Calculated properties

| Compound | Symmetry | Method | Result | lab value |
|---|---|---|---|---|
| antimony sulfoiodide | C2/m | r2SCAN+D4 | crystallographic density Dx 4.70 g cm⁻³ | SbSI (phase not stated): density = 5.2 g/cm³ (X-ray) |
| CaTiOF4 | Pc | r2SCAN | crystallographic density Dx 3.08 g cm⁻³; energy above the lowest-energy combination of other phases 9 meV per atom; cohesive energy per atom 5.73 eV atom⁻¹ | - |
| Mg3Ga5 | P4/mmm | r2SCAN | atomic volume 18.2 Å³ per atom | - |
| LiTlRe2O8 | P-3 | r2SCAN+rVV10 | frequency of the softest optical mode at the Brillouin-zone center 48 1/cm; maximum zone-center phonon frequency with LO-TO splitting 1011 1/cm | - |
| Th2N2Se | P-3m1 | HSE06 | calculated lowest direct bandgap 2.47 eV | - |
| germanium dichloride | Pnma | r2SCAN | atomic volume 26.6 Å³ per atom | - |
| CuScSe2 | P3m1 | a calculation of effective masses (r2SCAN on HSE06+D3's structure, without spin-orbit coupling) | avg. mh* 0.55 m_e; m*_DOS,e 2.07 m_e; electron effective mass in the lightest direction 0.72 m_e; effective electron mass mn* in the direction of largest mass 0.89 m_e; vertical energy gap from the conduction band edge to the next band up 1.53 eV; hole DOS mass 0.95 m_e | - |
| Cs6TlPb8 | R-3 | r2SCAN+rVV10 | crystallographic density Dx 6.08 g cm⁻³; energy above the lowest-energy combination of other phases 57 meV per atom; cohesive energy per atom 2.41 eV atom⁻¹; electronic density of states at the Fermi level N(EF) 0.11 per eV per atom | - |